Simulation summary

r²SCAN+D3(BJ) predicts that the (100) surface of Ta4Mo (I4/m) (10.9 Å film) has a work function of 4.02 eV.